First-principles data

r2SCAN gives a Zn atom (bonded to 4 O; to 5 O without the defect; 3.96 Å from the defect) at an O vacancy holding one H (charge +1; as H on metal; the missing O was bonded to 1 In and 2 Ga; nearest metals Ga at 1.5 Å, Ga at 2.0 Å, In at 2.5 Å, In at 3.2 Å and Ga at 3.6 Å) in InGaZnO<sub>4</sub> quenched into the amorphous state at 3 K ps⁻¹ (remark: not checked against measurements; a learned potential made the glass; includes a lasting rearrangement of the glass; without the cell's charged background, about 0.2 eV higher per unit of positive charge; with the core hole its sign may differ) an initial-state Zn 1s binding-energy shift (relative to its element's mean in the defect-free film) of -0.04 eV and an initial-state Zn 1s binding-energy shift (relative to the same atom without the defect) of -0.03 eV.